Calculated properties

[RPBE] Al substituting for Cu at the coincidence interface of Al-terminated θ-CuAl2(001) with N-terminated WC-type TaN(0001), 3:15 surface-cell coincidence at 15° rotation, TaN strained by 0.1% and -3.7%, one antisite atom per 1.08 nm² (remark: the same calculation in r2SCAN missed its lab check; an idealized interface, with no sites tried inside the TaN; the conductor would break within itself first; the fracture surfaces are metastable): per-antisite change in the ideal work of separation (Rice–Wang), CuAl₂ fracture surface, negative if embrittling = -0.05 eV